First-principles data

ordered W0.25Mo0.75Se2 (P-6m2, no. 187), -3% isotropic strain within the (0001) plane
functional: HSE06+D3
εzz (z normal to the (0001) plane): 1.163 %

KPrS2 (R-3m, no. 166), +1.6% isotropic strain within the (0001) plane
functional: DFT (PBEsol)
εzz (z normal to the (0001) plane): -1.331 %